Calculations on HfPd₂Te₄Se₂ in No. 156 (+1.6% isotropic strain within the (0001) plane) with vdW-DF-cx yield a N(E) within ~0.2 eV of E_F of 0.486 states/eV per atom.
With vdW-DF-cx, we obtain for tetragonal LaOBiS₂ a lowest Γ-point phonon frequency excluding acoustic modes (imaginary reported as negative) of 28.83 cm-1.
Calculations on MgHg3 in Pm-3m with GGA-PBE yield a calculated band-gap energy of 0.00 eV.
With DFT-LDA, we obtain for Ga₂PSb in No. 160 (8 GPa) a N(E) within ~0.2 eV of E_F of 0.026 states/eV per atom.
With r²SCAN, we obtain for Cs2TlFeF6 in Fm-3m a magnetization M of 0.50 μB per atom.
Calculations on NiBNP in No. 187 with DFT-LDA yield a N(E) within ~0.2 eV of E_F of 0.531 states/eV per atom.
With SevenNet-l3i5 (machine-learned potential), we obtain for ScGaN₂ in No. 166 a V/N of 10.7 Å³/atom.
Calculations on CsRbFCl in No. 99 (+1% uniaxial strain parallel to [110]) with GGA-PBE yield a ⟨ε_⊥⟩ of -0.263 %.
Calculations on NiHI in No. 194 (-0.75% uniaxial strain parallel to [0001]) with GGA-PBE yield a V/N of 18.0 Å³/atom.
With PET-OMat-S+D3(BJ) (machine-learned potential), we obtain for In₃Ga₂AlN₆ in No. 156 a bulk modulus B_0 of 149 GPa.
With GGA-PBEsol, we obtain for In4Al2N5P in Cm (+3.6% biaxial strain in the (001) plane) a V/N of 15.7 Å³/atom.
Calculations on CaPt₅ in No. 191 with GGA-PBE yield a formation energy from the elements of -0.53 eV/atom.
Calculations on Mg₅S₄Se in No. 119 with HSE yield a calculated min. direct gap of 4.115 eV.
Calculations on Zn₄Se₃Te in No. 156 with GGA-PBEsol yield a second-order elastic constant C13 of 34.72 GPa, a second-order elastic constant C33 of 116.8 GPa, a second-order elastic constant C44 of 21.94 GPa, a Hill-averaged Poisson ratio of 0.307, a speed of sound (longitudinal, polycrystalline) of 4.173 km s⁻¹ and a transverse wave speed c_T in a polycrystalline solid of 2.203 km s⁻¹.
Calculations on Hf₃ZrO₈ in No. 38 (+1.5% isotropic strain within the (010) plane) with PET-OMAD-S (machine-learned potential) yield an E(ε) − E(0) of 4.267 meV per atom and a mean biaxial stress (tension positive) of 4.050 GPa.
Calculations on a two-dimensional crystal of WMoSeS₂Te (uniaxial ε = -0.8% along the shortest lattice translation) with HSE06@PBE (remark: doubtful) yield an E_vac − E_VBM of 6.14 eV.
With DFT-LDA, we obtain for Cs2PbSnBr2Cl4 in I4/mmm a calculated band-gap energy of 0.98 eV.
Calculations on PdNi in No. 129 with PET-OMat-S (machine-learned potential) yield a bulk modulus B_0 of 179 GPa.
With GGA-PBE, we obtain for w-BAs (-2% isotropic strain within the (0001) plane) a static k value of 9.7.
With DFT-LDA, we obtain for hcp Co in P63/mmc a lowest Γ-point phonon frequency excluding acoustic modes (imaginary reported as negative) of 177.1 cm-1.
Calculations on NaAgO in No. 216 (+2% biaxial strain parallel to (001), zero out-of-plane strain) with GGA-PBEsol (remark: without LO-TO splitting) yield a highest optical phonon frequency at Γ of 235 cm-1.
Calculations on InGaBN₃ in No. 8 with GGA-PBEsol yield a ⟨d⟩ from the Ga site to its 4 NNs of 1.939 Å.
With GGA-PBE, we obtain for Cs₂PtC₂ in No. 164 (remark: doubtful) an orientationally averaged electronic relative permittivity ε_r,∞ of 7.259 and an orientationally averaged refractive index in the long-wavelength limit of 2.694.
Calculations on LaYTa₂O₈ in No. 5 (-0.8% isotropic strain within the (100) plane) with SevenNet-l3i5 (machine-learned potential) yield a V/N of 13.2 Å³/atom.
Calculations on HfZrTi₂O₈ in No. 6 with GGA-PBE yield an electron effective mass m* of 1.42 m_0.
Calculations on Zn₄GeSiO₈ in No. 82 (-1% uniaxial strain parallel to [110]) with HSE03 yield a calculated band-gap energy of 3.83 eV.
With GGA-PBE, we obtain for K2WCl6 in Fm-3m (-0.5% biaxial strain in the (001) plane) a N(E) within ~0.2 eV of E_F of 1.233 states/eV per atom, an E(ε) − E(0) of 0.129 meV per atom and a mean biaxial stress (tension positive) of -0.094 GPa.
Calculations on Mn3ZnN in Pm-3m (-3% biaxial strain in the (001) plane) with GGA-PBEsol yield a mass per unit volume of 8.193 g/cm³, an average nearest-neighbor distance of 1.974 Å, a minimum first-shell coordination distance d_min of Zn of 2.556 Å, a distance from Zn to its farthest first-shell neighbor of 2.618 Å and an out-of-plane strain normal to (001) of 1.629 %.
With optB88-vdW, we obtain for WVS4 in P-6m2 a N(E) within ~0.2 eV of E_F of 0.376 states/eV per atom, a spin polarization near the Fermi level of -31.70 % and a largest on-site spin moment of 0.584 μ_B.
Calculations on Cd₅HgTe₆ in No. 156 with LAK (remark: doubtful: it includes the strain energy of another functional's geometry) yield a formation energy from the elements of -0.48 eV/atom.
Calculations on L12 FeNi₃ (+0.5% uniaxial strain parallel to [111]) with MACE-MPA-0 (machine-learned potential) yield an E(ε) − E(0) of 0.282 meV per atom and an axial stress under uniaxial loading (tensile positive) of 1.616 GPa.
Calculations on Fe₂CuNi₅ in No. 47 (+1% isotropic strain within the (001) plane) with GGA-PBE yield a distance from Cu to its farthest first-shell neighbor of 2.560 Å and an out-of-plane strain normal to (001) of -1.200 %.